Computed values

When the N_As–Va_Ga pair in GaAs (gallium arsenide) (charge -1, spin 1, about Cs symmetry, nucleus: As with 3 Ga at 2.44 to 2.46 Å, with the most spin, mean of 2 alike) is calculated with DD-PBE0 on HSE06 geometries (remark: the isotropic part lacks core polarization), the ⁷⁵As isotropic hyperfine coupling constant a_iso is 156 MHz and the axial hyperfine interaction parameter b for ⁷⁵As (where A∥ = a + 2b) is 60.8 MHz.